Computed values

Formula; Case; Theory; Remark; Result
Si(CH3)(OH)/Mo(110) adsorption system; -; rev-vdW-DF2; this method missed its lab check; formation energy (against CH4(g), SiH4(g), H2O(g) and H2(g)) -2.05 eV
interstitial O in amorphous In-Ga-Zn oxide (In:Ga:Zn = 4:1:1); at a site where it rests at charge 0 as a peroxide ion, with O bonded to In at 2.10 Å, In at 2.37 Å, and O bonded to In at 2.23 Å, In at 2.28 Å; HSE06; "a learned potential made the glass; not checked against measurements, and a related check on crystals missed; one site in one model"; transition level above valence band (0/-2) 1.37 eV
Ir(C2H4)2* → Ir(C2H4)* + C2H4* on Ir(211); -; rev-vdW-DF2; this method missed its lab check; activation barrier from the adsorbed reactant 0.13 eV
isolated neutral V–Fe atom pair; lowest state found, impact parameter b = 0, vs. E_cm; scalar-relativistic Hartree-Fock; not checked against measurements; "distance of closest approach (at 10 eV) 1.484 Å; distance of closest approach (at 30 eV) 1.157 Å; distance of closest approach (at 100 eV) 0.892 Å; distance of closest approach (at 300 eV) 0.691 Å; distance of closest approach (at 1000 eV) 0.509 Å; distance of closest approach (at 3000 eV) 0.3455 Å"
an extra Ti atom in amorphous NbN; relaxed from the largest voids, mean over sites; RPBE on r2SCAN geometries; "the same calculation in r2SCAN missed its lab check; a learned potential made the glass; some hops end in hardly any well; the glass settled further at some sites; single hops understate the barrier to diffusion"; "barrier of the easiest single hop 1.32 eV; solution energy at the easiest hop's saddle (against bulk Ti) 0.19 eV"
amorphous phase of In-Ga-Zn-O with 3:1:1 cation stoichiometry; "O atom (bonded to 2 In and 1 Ga; to 2 In and 2 Ga without the defect; 3.35 Å from the defect) at an O vacancy (charge 0; the missing O was bonded to 2 In and 1 Zn; nearest metals In at 2.0 Å, Zn at 2.1 Å, In at 2.6 Å, In at 2.7 Å and Ga at 3.4 Å)"; LAK on r2SCAN geometries; "such values missed their lab check; a learned potential made the glass; it may ionize in a larger cell"; quadrupole coupling C_Q of ¹⁷O 4.18 MHz
amorphous SiO2 with 4.1 OH per nm²; "reaction O-H* + HfCl4 → O-HfCl3* + HCl at a full inhibitor layer of 1,2,4-triazole (bound by triazole + OH* → C2H2N3* + H2O; 3.4 per nm²), less one molecule per cell,, 1.45 nm² cell, gas at 10 Pa"; transition-state theory on rev-vdW-DF2//r2SCAN+rVV10; "not checked against measurements; one patch of a glass that a learned potential made; the slab has a lower form; with estimated vibrations"; "log10 of the net rate per site in s⁻¹, ignoring competing reactions (150 °C) 3.5; log10 of the net rate per site in s⁻¹, ignoring competing reactions (250 °C) 4.0; log10 of the net rate per site in s⁻¹, ignoring competing reactions (350 °C) 3.6"
an extra Cu atom in amorphous LaAlO3; charge +2, Fermi level at mid-gap, mean over cells' lowest sites; PBEsol on r2SCAN geometries; "not checked against measurements; a learned potential made the glass"; "solution energy (against bulk Cu) 1.88 eV; solution energy (against a free Cu atom) -2.20 eV"